First-principles data

crystal & case & functional & remark & ¹⁷O QCC (C_Q) [MHz] \\
\hline
amorphous indium gallium zinc oxide with an atomic ratio of In:Ga:Zn = 5:1:6 & O atom (bonded to 1 In and 2 Zn; 3.02 Å from the defect) at an O vacancy (charge 0; the missing O was bonded to 1 In, 1 Ga and 1 Zn; nearest metals Ga at 1.5 Å, Zn at 1.7 Å, In at 2.4 Å, Zn at 3.2 Å and In at 3.7 Å) & HSE06 on r2SCAN geometries & such values missed their lab check; a learned potential made the glass; the sign means little, as η is near 1 & -2.64 \\
low-density a-InGaZnO$_4$ model with ρ = 5.24 g·cm⁻³ & O atom (bonded to 3 In and 1 Zn; 3.88 Å from the defect) at interstitial H (charge +1; as a hydroxyl; nearest metals Ga at 2.4 Å, In at 2.6 Å, Zn at 3.2 Å, Zn at 3.4 Å and Ga at 3.8 Å) & HSE06 on r2SCAN geometries & such values missed their lab check; a learned potential made the glass; the structure isn't a minimum in HSE06 & 3.79 \\
amorphous In-Ga oxide (In:Ga = 2:1) & O atom (bonded to 3 In; 3.09 Å from the defect) at an O vacancy (charge 0; the missing O was bonded to 1 In and 2 Ga; nearest metals Ga at 2.0 Å, In at 2.1 Å, Ga at 2.3 Å, In at 2.4 Å and In at 3.2 Å) & HSE06 on r2SCAN geometries & such values missed their lab check; a learned potential made the glass & 4.59 \\
amorphous In-Ga-Zn oxide (In:Ga:Zn = 10:1:1) & O atom (bonded to 3 In and 1 Zn; 3.85 Å from the defect) at an O vacancy holding one H (charge -1; as H on metal; the missing O was bonded to 4 In; nearest metals In at 1.7 Å, In at 1.9 Å, In at 2.2 Å, In at 3.1 Å and In at 3.7 Å) & LAK on r2SCAN geometries & such values missed their lab check; a learned potential made the glass; it may ionize in a larger cell; metals trap two of the electrons, and in HSE06 such forms are almost never as stable as charge +1 & -2.67 \\